Q: What does PBE+D3(BJ) give for W3MoS4Se4 [Pmm2] (-2% biaxial strain in the (010) plane)?
A: The a is 3.149 Å, the cell length b is 12.55 Å, the length of lattice vector c is 5.454 Å, the crystallographic density Dx is 8.412 g cm⁻³, the average nearest-neighbour interatomic distance is 2.458 Å and the minimum first-shell distance around W is 2.407 Å.

Q: What does PBE+U give for h-holmium manganite?
A: The E_f is -3.08 eV per atom.

Q: What does LDA give for B1 scandium(III) nitride (-0.8% uniaxial strain along [110])?
A: The electronic density of states near the Fermi level (within about 0.2 eV) is 0.035 states/eV per atom, the E_strain is 0.923 meV/atom and the σ (uniaxial, tension positive) is -3.442 GPa.

Task: estimate the MACE-MPA-0 (machine-learned potential) result for IrAgNiAl9 [P4mm].
Answer: E_f -0.21 eV per atom

Task: estimate the AM05 result for Sr2LaTaO6 [R-3].
Answer: calculated direct band gap 3.985 eV

Q: What does MACE-MPA-0+D3(BJ) (machine-learned potential) give for lead zirconate titanate 50/50 [Pmm2]?
A: The volume is 14.0 Å³/atom.

Q: What does PBE+D3(BJ) give for Li3CuO3 [P42/mnm]?
A: The calculated direct band gap is 1.206 eV.

Q: What does HSEsol give for GaY3N4 [P3m1]?
A: The calculated Eg is 1.69 eV.

Q: What does PET-OMAD-S (machine-learned potential) give for InBGaAl2As5 [R3m]?
A: The volume is 22.0 Å³/atom.

Task: estimate the PBE+U result for SmFeB3O7 [Cmme].
Answer: volume 9.3 Å³/atom

Task: estimate the MACE-MPA-0+D3(BJ) (machine-learned potential) result for beta-trisilicon tetranitride (+4.5% uniaxial strain along [11-20]).
Answer: E_strain 21.82 meV/atom and σ (uniaxial, tension positive) 15.22 GPa

Task: estimate the rev-vdW-DF2 result for SnGeSSe [Pmc2_1] (+1% biaxial strain in the (001) plane).
Answer: directional harmonic mean hole mass ⟨1/mh*⟩⁻¹ 0.357 mₑ, E_strain 1.090 meV/atom and mean biaxial stress (tension positive) 0.799 GPa

Q: What does GGA-PBEsol give for B3NPAs [Cm]?
A: The minimum first-shell distance around As is 1.921 Å and the longest As bond length in the first coordination shell is 2.084 Å.

Task: estimate the optB88-vdW result for WZrS2Te2 [Pm] (+0.8% uniaxial strain along [010]).
Answer: electronic density of states near the Fermi level (within about 0.4 eV) 0.321 states/eV per atom

Q: What does LDA give for YScIn2N4 [Fmmm] (+3% uniaxial strain along [010])?
A: The me* is 0.18 mₑ.

Q: What does GGA-PBE give for a two-dimensional (2D) nanosheet of cobalt dichloride (+2% uniaxial strain in its plane, at right angles to a shortest lattice vector, other dimensions held)?
A: The maximum site-projected spin moment is 2.470 μB, the E_strain is 1.173 meV/atom and the uniaxial stress (tension positive) is 0.721 N/m.